Simulation summary

According to DFT-LDA, a sheet of CrSBr in Pmmn (1 layer) has a cleavage energy of 0.2 J/m2.

At the SevenNet-l3i5+D3(BJ) (machine-learned potential) level, an isolated sheet of tungsten vanadium molybdenum oxide WV2MoO10 in P-4 (2 monolayers) shows a cleavage energy of 0.8 J/m2.

According to rev-vdW-DF2, an isolated sheet of thallium oxide Tl2O in R-3m (3 monolayers) has a cleavage energy of 0.3 J/m2.

According to rev-vdW-DF2, an isolated sheet of SnGeS2 in Pmc21 (3 monolayers) has a cleavage energy of 0.6 J/m2.

According to PBE+D3(BJ), an isolated sheet of As2Se3 in P21/c (1L) has a cleavage energy of 0.4 J/m2.

According to PET-OMat-S+D3(BJ) (machine-learned potential), an isolated sheet of bismuth sulfide Bi2S3 in R-3m (1L) has a cleavage energy of 0.3 J/m2.

At the PBE+D3(BJ) level, a sheet of TaMoS4 in Pmmn (2 layers) shows a cleavage energy of 0.6 J/m2.

At the rev-vdW-DF2 level, an isolated sheet of hafnium zirconium sulfide Hf3ZrS8 in P2/m (2 monolayers) shows a cleavage energy of 0.4 J/m2.

According to PET-MAD-S 1.6+D3(BJ) (machine-learned potential), an isolated sheet of WSeTe in P63mc (1L) has a cleavage energy of 0.4 J/m2.

At the r2SCAN+D4 level, an isolated sheet of aluminum antimonide AlSb in R-3m (2 monolayers) shows a cleavage energy of 0.4 J/m2.

At the PET-OMat-S+D3(BJ) (machine-learned potential) level, an isolated sheet of silver aluminum chloride AgAlCl4 in C2/m (4 monolayers) shows a cleavage energy of 0.2 J/m2.

According to PBE+D3(BJ), an isolated sheet of In2SeS in R3m (2 monolayers) has a cleavage energy of 0.3 J/m2.

According to PET-OMAD-S+D3(BJ) (machine-learned potential), an isolated sheet of WSSe in R3m (3 monolayers) has a cleavage energy of 1.0 J/m2.

At the PBE+D3(BJ) level, a sheet of 3R-NbSe2 in R3m (2 layers) shows a cleavage energy of 0.6 J/m2.

According to revPBE+D3(BJ), a sheet of β-PbO in Pbcm (1 layer) has a cleavage energy of 0.6 J/m2.

According to optB88-vdW, an isolated sheet of 1T-HfS2 in P-3m1 (1L) has a cleavage energy of 0.4 J/m2.

At the PBE+D3(BJ) level, an isolated sheet of tin platinum selenide SnPtSe4 in C2/m (1L) shows a cleavage energy of 0.4 J/m2.

At the PET-OMAD-S+D3(BJ) (machine-learned potential) level, an isolated sheet of Janus SnSSe in P3m1 (3 monolayers) shows a cleavage energy of 0.6 J/m2.

At the PET-OMAD-S+D3(BJ) (machine-learned potential) level, an isolated sheet of lead tin iodide PbSnI6 in R3 (2 monolayers) shows a cleavage energy of 0.4 J/m2.

According to SevenNet-0+D3(BJ) (machine-learned potential), an isolated sheet of platinum sulfide PtS2 in P-3m1 (3 monolayers) has a cleavage energy of 0.6 J/m2.

According to PBE+D3(BJ), an isolated sheet of TaAsCl in R3m (2 monolayers) has a cleavage energy of 0.6 J/m2.

At the MACE-MPA-0+D3(BJ) (machine-learned potential) level, an isolated sheet of TeSeO6 in C2 (2 monolayers) shows a cleavage energy of 0.1 J/m2.

At the PBE+D3(BJ) level, a sheet of WMoSe4 in C2/m (3 layers) shows a cleavage energy of 0.6 J/m2.

According to DFT-LDA, an isolated sheet of titanium tin fluoride TiSnF8 in Cmmm (1L) has a cleavage energy of 0.5 J/m2.